{"formula": "elementary step SiHF₂* → SiF₂* + H* over the silicon-terminated (021) facet of C49-phase TiSi₂ (axis convention a < c < b)", "xc": "harmonic transition-state theory on optB88-vdW//rev-vdW-DF2", "remark": "the same calculation in rev-vdW-DF2 missed its lab check on barriers; the barrier may be too low, as DFT didn't follow the whole path", "log10 of the forward rate constant in s⁻¹ (200 °C)": 7.9, "log10 of the forward rate constant in s⁻¹ (300 °C)": 8.8, "log10 of the forward rate constant in s⁻¹ (400 °C)": 9.5, "log10 of the backward rate constant in s⁻¹ (300 °C, per site at unit coverages)": 6.8}
{"formula": "amorphous 1:2:1 indium-gallium-zinc oxide", "case": "Ga atom (bonded to 4 O at 1.87 to 1.92 Å), defect-free quenched configuration #4", "xc": "DFT (r2SCAN)", "remark": "such values missed their lab check; a learned potential made the glass", "quadrupole coupling C_Q of ⁷¹Ga [MHz]": -11.9, "field-gradient asymmetry η": 0.63}
{"formula": "organosilicate glass (SiCOH) with two methyl groups to three Si (modelled as Si27C18O45H54)", "case": "reaction Si-CH3 + H2 → Si-H + CH4 of one molecule with one Si-CH3 bond, at one 1.83 Å bond picked for a low transition state, with the attacked Si bonded to 3 O and 1 C, and the leaving C to 3 H and 1 Si at angles of 110°, 111° and 113° to the bond, at the transition state", "xc": "r2SCAN+rVV10", "remark": "the glass is a bond-switching model; other bonds change too", "imaginary wavenumber with the rest of the glass held still [cm-1]": 1309, "distance from the attacked Si to the leaving C [Å]": 2.15, "distance from the attacked Si to the molecule's attacking H [Å]": 1.66, "distance from the molecule's attacking H to the transferred H [Å]": 1.12, "distance from the leaving C to the transferred H [Å]": 1.37}
{"formula": "gas-phase dissociative electron attachment e⁻ + Ti(iPr)(OMe)3 → Ti(iPr)(OMe)2⁻ + OCH3", "xc": "ωB97M-V//ωB97X-D3(BJ)", "remark": "not checked against measurements; a ground state's spin is unsure", "thermochemical threshold energy at 0 K [eV]": 4.07}
{"formula": "gas-phase dissociative electron attachment e⁻ + Mo(NtBu)Me → MoMe⁻ + NtBu", "xc": "ωB97M-V//ωB97X-D3(BJ)", "remark": "not checked against measurements", "thermochemical threshold energy at 0 K [eV]": 3.53}
{"formula": "amorphous SiO₂ surface at a coverage of 4.1 OH per nm²", "case": "N atom (in a molecule with no bond to the surface; bonded to 3 H; accepting an H bond from O, donating an H bond to O) of intact adsorbed NH3, coverage 0.69 × 10¹⁴ cm⁻²", "xc": "r2SCAN on r2SCAN+rVV10 geometries", "remark": "one small patch, and a learned potential made the glass; the surface is metastable, as it has a lower form", "Bader charge of N (ground state) [e]": -1.24, "Bader charge of N (with the core hole, counting its charge) [e]": -1.25, "adsorbate's gain of Bader electrons with the core hole (which overstates the charge transfer)": 0.14}
{"formula": "non-crystalline In-Ga oxide of metal composition In:Ga = 2:1", "case": "In atom (bonded to 6 O; 3.75 Å from the defect) at an O vacancy holding two H (charge 0; as two H on metals; the missing O was bonded to 3 In and 1 Ga; nearest metals Ga at 1.9 Å, In at 2.2 Å, In at 2.3 Å, In at 2.5 Å and In at 3.4 Å)", "xc": "HSE06 on r2SCAN geometries", "remark": "such values missed their lab check, which had only other elements; a learned potential made the glass", "quadrupole coupling C_Q of ¹¹⁵In [MHz]": 133}
{"formula": "amorphous 3:1:2 indium-gallium-zinc oxide", "case": "O atom (bonded to 2 In and 1 Zn; 3.84 Å from the defect) at interstitial H (charge -1; as H on metal; nearest metals Zn at 1.8 Å, In at 1.8 Å, Ga at 2.3 Å, Zn at 2.6 Å and In at 3.5 Å)", "xc": "DFT (r2SCAN)", "remark": "such values missed their lab check; a learned potential made the glass; usually not the lowest form at this charge", "quadrupole coupling C_Q of ¹⁷O [MHz]": 4.95, "field-gradient asymmetry η": 0.16}
{"formula": "AuGa", "sg": "Pnma", "case": "r2SCAN structure, axes b < a < c", "xc": "r2SCAN + Boltzmann transport with a constant mean free path", "remark": "this method missed its lab check; the bands' parts of the mean Hall coefficient nearly cancel, so unequal scattering could change even its sign; so anisotropic that a polycrystal's value can lie far from the mean", "apparent carrier density from the size of the mean Hall coefficient at 295 K [×10²² cm⁻³]": 31.7, "Hall mobility at 295 K per nm of mean free path [cm²/(V s)]": 0.149}
{"formula": "amorphous 2:1:2 indium-gallium-zinc oxide", "case": "O atom (bonded to 1 In, 1 Ga and 1 Zn at 1.82 to 2.19 Å), defect-free quenched configuration #1", "xc": "LAK on r2SCAN geometries", "remark": "such values missed their lab check; a learned potential made the glass", "quadrupole coupling C_Q of ¹⁷O [MHz]": -3.36}
{"formula": "Ag2 cluster adsorbed on graphene", "case": "non-reacted adsorption configuration", "xc": "r2SCAN+rVV10", "remark": "this method missed its lab check", "energy of the heaped or upright form less the flat-lying form [eV]": -0.13}
{"formula": "MoO(NH)Cl₂* decomposition to Mo(NH)Cl₂* + O* over Mo/N-terminated β-Mo₂N(001)", "xc": "optB88-vdW//rev-vdW-DF2", "remark": "this method puts whole depositions too far uphill", "reaction energy (each species adsorbed separately) [eV]": 0.96}
{"formula": "dissociation step acacH(ad) → acac(ad) + H(ad) on the Co(0001) facet", "case": "Hacac: acetylacetone (enol), acac: acetylacetonate", "xc": "rev-vdW-DF2", "remark": "this method missed its lab check", "activation barrier from the adsorbed reactant [eV]": 0.73, "energy of the transition state relative to the gas-phase reactant [eV]": -0.41}
{"formula": "tetragonal dizirconium silicide", "sg": "I4/mcm", "case": "Cl_Si", "xc": "r2SCAN + defect scattering theory", "remark": "not checked against measurements", "residual resistivity in the dilute limit (averaged over directions) [μΩ cm per at.%]": 12.4, "residual resistivity in the dilute limit (along a) [μΩ cm per at.%]": 14.5, "residual resistivity in the dilute limit (along c) [μΩ cm per at.%]": 8.40}
{"formula": "vacuum-separated Hf₀.₅Zr₀.₅O₂ (111) slab containing 4 cation planes and constructed from the non-centrosymmetric orthorhombic structure (space group Pca2_1)", "case": "polar c axis, alternating Hf/Zr planes, 1 × (F⁻ added to the positive face, O → F on the negative face) per 45 Å² surface cell", "xc": "one-shot HSE06 on r2SCAN+rVV10 orbitals and geometries", "remark": "not checked against measurements; the k-mesh can miss a band edge", "electron affinity (from the bulk band edge, polarization's positive face) [eV]": 2.60, "electron affinity (from the bulk band edge, polarization's negative face) [eV]": 2.22}
{"formula": "clean Ir(111)", "case": "Cl atom (bonded to 3 Ir of the surface) of reacted MoOCl4 (split into Cl3MoO (on Ir) and Cl (on Ir)), coverage 0.98 × 10¹⁴ cm⁻²", "xc": "r2SCAN on r2SCAN+rVV10 geometries", "remark": "other products may be lower", "Bader charge of Cl (ground state) [e]": -0.34, "Bader charge of Cl (with the core hole, counting its charge) [e]": 0.02, "adsorbate's gain of Bader electrons with the core hole (which overstates the charge transfer)": 0.69}
{"formula": "GaN/SiO₂ heterostructure formed on the polar surfaces of GaN", "case": "O atom (bonded to 1 Si at 1.58 Å and 1 Ga at 1.81 Å with an angle of 133°; 2.9 Å from the defect's centre; 3.2 Å into the amorphous SiO2 from the interface at the N face (000-1) of GaN) at interstitial H (charge -1; 4.0 Å into the amorphous SiO2 from the interface at the N face (000-1) of GaN) in a stack", "xc": "HSE06 ΔSCF", "remark": "atoms' shifts narrowly missed their lab check; one small model of the interface; atoms move off their sites; not converged with the cell's size", "core-level O 1s binding-energy shift (relative to the same atom without the defect) [eV]": -0.60}
{"formula": "the gas-phase dissociative electron attachment e⁻ + ZrCl(OMe)3 → ZrCl(OMe)2⁻ + OCH3", "xc": "r2SCAN-D4//ωB97X-D3(BJ)", "remark": "not checked against measurements", "thermochemical threshold energy at 0 K [eV]": 4.25}
{"formula": "AlCl₃ on the bare (001) surface of anatase TiO₂", "case": "adsorbed as the whole molecule, 0.78 per square nanometre", "xc": "rev-vdW-DF2//r2SCAN+rVV10", "remark": "not checked against measurements; partly dissociated, with a bond stretched by over 18%; the real surface's reconstruction is left out; counts from the monomer, though the vapour can be largely dimers; a bond of the surface opens", "adsorption energy (negative if bound) [eV]": -3.96}
{"formula": "gaseous SCl2", "case": "name: sulfur dichloride", "xc": "ωB97X-D3(BJ)", "harmonic wavenumber (mode 1 of 3 in ascending order) [cm-1]": 215, "harmonic wavenumber (mode 2 of 3 in ascending order) [cm-1]": 554, "harmonic wavenumber (mode 3 of 3 in ascending order) [cm-1]": 557}
{"formula": "PH₃* → PH₂* + H* on the Si-terminated NiSi₂(111) surface", "xc": "harmonic transition-state theory on rev-vdW-DF2", "remark": "this method missed its lab check on barriers", "log10 of the forward rate constant in s⁻¹ (200 °C)": 10.0, "log10 of the forward rate constant in s⁻¹ (300 °C)": 10.4, "log10 of the forward rate constant in s⁻¹ (400 °C)": 10.6, "log10 of the backward rate constant in s⁻¹ (300 °C, per site at unit coverages)": 4.4, "log10 of the reaction probability per collision from the gas (300 °C)": -2.2}
{"formula": "pristine Al–O bond near the a-Al₂O₃/bixbyite In₂O₃(001) interface", "case": "0.4 Å into the amorphous Al2O3 from interface 1, total charge 0, reaction: Al-O + H2O → Al-OH + H-O", "xc": "DFT (r2SCAN)", "remark": "one path at one site in one model; the bonds that change differ from those named; not checked against measurements", "forward barrier [eV]": 1.25, "reverse barrier [eV]": 0.94, "reaction energy (final less initial state) [eV]": 0.31}
{"formula": "amorphous In-Ga oxide (In:Ga = 1:5)", "case": "Ga atom (bonded to 4 O and 1 H; to 4 O without the defect; 1.83 Å from the defect) at interstitial H (charge -1; as H on metal; nearest metals Ga at 1.7 Å, Ga at 1.8 Å, Ga at 2.3 Å, Ga at 2.8 Å and In at 3.3 Å)", "xc": "DFT (r2SCAN)", "remark": "such values missed their lab check; a learned potential made the glass; usually not the lowest form at this charge", "quadrupole coupling C_Q of ⁷¹Ga [MHz]": -18.5, "field-gradient asymmetry η": 0.31}
{"formula": "clean Mo(110)", "case": "O atom (bonded to C, and to Mo of the surface) of intact adsorbed W(CO)6, coverage 0.89 × 10¹⁴ cm⁻²", "xc": "r2SCAN+rVV10", "remark": "partly dissociated, with a bond stretched by over 18%", "bond length O-C [Å]": 1.26, "bond length O-Mo (to the surface) [Å]": 2.15, "height above the adsorbate-free surface's top heavy atom [Å]": 2.2}
{"formula": "bare monoclinic HfO2(001)", "case": "etch step (*F)3(*O)2(*OH)HfF → the surface without it + HfF4(g) (HfF4 leaving; once the site has reacted with 4 HF), 1.06 nm² cell", "xc": "r2SCAN+rVV10", "remark": "it's only for a move to another site; the saddle may be that of another motion; the surface is metastable, as it has a lower form", "zero-point correction to the activation barrier [eV]": -0.04}
{"formula": "Be–Be pair (neutral atoms, isolated)", "case": "lowest potential curve found, separated-atom asymptote set to zero", "xc": "scalar-relativistic MP2", "remark": "not checked against measurements", "interaction energy (0.25 Å apart) [eV]": 330.4, "interaction energy (0.3 Å apart) [eV]": 229.6, "interaction energy (0.35 Å apart) [eV]": 163.7, "interaction energy (0.4 Å apart) [eV]": 119.4, "interaction energy (0.45 Å apart) [eV]": 89.18, "interaction energy (0.5 Å apart) [eV]": 68.21}
{"formula": "isolated neutral Be–Cl diatomic system", "case": "lowest-lying state found, unrestricted orbitals", "xc": "scalar-relativistic r2SCAN", "net number of unpaired spins (0.07 Å apart)": 3, "net number of unpaired spins (0.1 Å apart)": 3, "net number of unpaired spins (0.125 Å apart)": 1, "net number of unpaired spins (0.15 Å apart)": 1, "net number of unpaired spins (0.2 Å apart)": 1, "net number of unpaired spins (0.25 Å apart)": 1}
{"formula": "3C-SiC (F-43m) with P on 3.7% of the Si sites (1.8×10²¹ cm⁻³)", "case": "periodic array of neutral dopants, at the undoped r2SCAN lattice, site symmetry -43m", "xc": "DFT (r2SCAN)", "remark": "not checked against measurements", "mean nearest-neighbor distance of P [Å]": 1.831, "displacement of P from the lattice site [Å]": 0.00, "mean nearest-neighbor distance of the replaced atom in the undoped host [Å]": 1.887}
{"formula": "gas-phase dipolar dissociation e⁻ + SiF₂(NH₃) → SiF₂⁻ + NH₃⁺ + e⁻", "xc": "CCSD(T)//ωB97X-D3(BJ)", "remark": "not checked against measurements", "thermochemical threshold energy at 0 K [eV]": 10.50}
{"formula": "one fluorine atom incorporated on the nickel sublattice of NiSi at 1.7 Å below the Ni/Si-terminated (111) face", "case": "unit cell with b < a < c, F leaves the site during geometry optimization", "xc": "rev-vdW-DF2", "remark": "this method missed its lab check on pure metals; metastable, as the impurity lies over 1 eV lower away from the site", "substitution energy (F taken from gaseous HF minus ½ H2, Ni returned to ferromagnetic solid Ni) [eV]": 2.85, "segregation energy (from the like site 4.0 Å deep, negative if this site is favored) [eV]": -0.20}
{"formula": "diamond cubic elemental silicon", "sg": "Fd-3m", "case": "Feᵢ–Sn_Si center, charge +1, spin 3/2, about C2v symmetry, nucleus: Si with 4 Si at 2.35 to 2.36 Å, 4.77 Å from the atom with the most spin, mean of 2 alike", "xc": "PBEsol on HSE06 geometries", "net spin on the atom (in its Voronoi cell) [electrons]": 0.005}
{"formula": "zinc-blende indium(III) phosphide", "sg": "F-43m", "case": "Ir_In, total spin moment of 0 μB in the +2 charge state and 1 μB in the +1 charge state", "xc": "DFT (r2SCAN)", "remark": "such values missed their lab check", "emission width at 0 K (electron capture at charge +2) [eV]": 0.13}